Within r2SCAN, a Zn atom (bonded to 4 O; 2.56 Å from the defect) at interstitial H (charge -1; as a hydroxyl; nearest metals Zn at 2.4 Å, Zn at 2.5 Å, Zn at 2.6 Å, In at 3.1 Å and Ga at 3.3 Å) in amorphous InGaZnO4 of low density (5.24 g/cm³) (remark: such values missed their lab check; a learned potential made the glass; metals trap two of the electrons, and in HSE06 such forms are almost never as stable as charge +1; includes a lasting rearrangement of the glass) is found to have a ⁶⁷Zn NQCC (C_Q) of -31.9 MHz and an EFG tensor asymmetry of 0.62.